Q: What does SCAN+rVV10 give for a neutral vacancy on the indium sublattice (site 1 of 2) in Al3Ga3In2Sb8 (space group P1, #1) (32-atom cell)?
A: The computed HOMO-LUMO gap is 0.000 eV.

Task: estimate the DFT (PBEsol) result for a neutral indium-on-tellurium antisite (site 3 of 5) in a sheet of InSb5Se4Te5 (30-atom cell).
Answer: computed HOMO-LUMO gap 0.000 eV

Q: What does r²SCAN+D3(BJ) give for a boron dopant on a tellurium site (6-fold site) in rhombohedral As2Te3 (1 in 21)?
A: The computed HOMO-LUMO gap is 0.000 eV.

Task: estimate the DFT (LDA) result for a neutral vacancy on the selenium sublattice (site 1 of 3) in Sn4CaSe5 (space group Immm, #71) (30-atom cell).
Answer: computed HOMO-LUMO gap 0.043 eV